Computed values

Crystal & Case & Method & Remark & Result \\
\hline
polar orthorhombic (Pca21) Hf0.5Zr0.5O2 with Ba on 3.12% of the cation sites and compensating vacancies on 1.56% of the O sites & (001) film at 0% biaxial strain, one quasi-random Zr16Hf15BaO63 cell, uniform polarization reversal with the polar and spacer layers swapping roles & LDA & the same calculation in r2SCAN+rVV10 missed its lab check; real films switch at far lower fields & intrinsic coercive field from the maximum slope of the switching path, forward 11.6 MV/cm; intrinsic Ec from the steepest slope of the path (backward) 9.6 MV/cm \\
hydroxylated hexagonal La2O3(0001), with 10.0 OH per nm² & surface O atom (bonded to 2 H and 2 La; donating 2 H bonds to O; 0.3 Å above the adsorbate-free surface's top heavy atom) beside reacted acetic acid (split into C2H3O2 (on La) and H (on O)), coverage 0.83 per nm² & r²SCAN+rVV10 & one of several forms of this termination; the surface is metastable, as it has a lower form; other products may be lower & length of the shortest oxygen–hydrogen bond 0.98 angstrom; largest bonded O–H distance 1.01 angstrom; length of the shortest oxygen–lanthanum bond 2.61 angstrom; largest bonded O–La distance 3.08 angstrom; H···O length of the shortest donated hydrogen bond 1.56 angstrom \\